Simulation summary

compound & system & functional & remark & result \\
\hline
β-Si3N4(0001) with 6.0 NH2 and 6.0 NH per nm² & N atom (in BCl2H5HfN3; bonded to H, B and Hf; donating an H bond to N) of the adsorbed product of the step Hf-N-H* + BCl3 → Hf-N-BCl2* + HCl (earlier: HfCl4 binds at N-H and loses Cl as HCl, then NH3 replaces the grafted group's Cl with NH2, releasing HCl (three times)), coverage 0.67 per nm² & HSE06 ΔSCF on r2SCAN+rVV10 geometries & its lab check passed, but had no case like this; the product may have lower forms & N 1s core-electron binding energy (CEBE) from the adsorbate-free substrate's vacuum level on a scale anchored to one measured line 400.02 eV; E$_{B}$(N 1s) − E$_{B}$(substrate N 1s) -0.42 eV \\
α-cristobalite SiO2(101) with 4.9 single silanols per nm² & N atom (in C10H29N4Ta; bonded to H, 2 C and Ta; donating an H bond to O; one of 2 alike) of reacted Ta(NtBu)(NMe2)3 (turned into C10H29N4Ta (with H2 from the slab, on O)), coverage 0.61 per nm² & r2SCAN ΔSCF on r2SCAN+rVV10 geometries & its lab check passed, but had no case like this; other products may be lower & N 1s core-electron binding energy (CEBE) from the adsorbate-free substrate's vacuum level on a scale anchored to one measured line 405.49 eV \\